Simulation summary

Crystal, Space group, Theory, Density [g/cm³], Energy above competing phases [meV/atom], Cohesive energy [eV/atom], States at Fermi level [per eV per atom]
Mn3B2, P4/mbm, r²SCAN, 7.00, 78, 4.71, 0.58